DFT results

When a substitutional Fe impurity at the Al site (Fe_Al) (14-fold site) in RhPtNiAl3 (space group P4mm, tetragonal) (dopant: Fe, 16.7%) is calculated with WC, the D(E) averaged from about 0.4 eV below to about 0.4 eV above EF is 0.542 states/eV per atom, the near-EF spin polarization is -25.87 %, the total spin moment ms of the cell is 3.522 μ_B and the maximum local spin moment is 2.816 μ_B.
When LaAl2Si2 (space group I4/mmm, tetragonal) is calculated with DFT-LDA, the D(E) averaged from about 0.4 eV below to about 0.4 eV above EF is 0.527 states/eV per atom.
When TaNb2Mo3 (space group Cmm2, orthorhombic) is calculated with r²SCAN+SOC, the D(E) averaged from about 0.4 eV below to about 0.4 eV above EF is 0.710 states/eV per atom.
When Y substituting for La in La3CSb (space group Pm-3m) (1 in 24) is calculated with GGA-PBEsol, the D(E) averaged from about 0.4 eV below to about 0.4 eV above EF is 0.711 states/eV per atom.
We ran MS1 on neutral B at an interstitial site (B_i) in Co2AuSe4 (space group I4_1/amd, tetragonal) (cell size N_atoms = 28) and found that its D(E) averaged from about 0.4 eV below to about 0.4 eV above EF is 0.281 states/eV per atom.
When W4AlSe8 (space group F-43m, cubic) is calculated with r2SCAN meta-GGA, the D(E) averaged from about 0.4 eV below to about 0.4 eV above EF is 0.563 states/eV per atom.
When Nb3GaN (space group Cmcm, orthorhombic) is calculated with r²SCAN+SOC, the D(E) averaged from about 0.4 eV below to about 0.4 eV above EF is 0.443 states/eV per atom.
We ran DFT-LDA on a substitutional In impurity at the Pd site (In_Pd) in Pd2B (space group Pnnm, orthorhombic) (1-in-16 replacement) and found that its D(E) averaged from about 0.4 eV below to about 0.4 eV above EF is 0.243 states/eV per atom.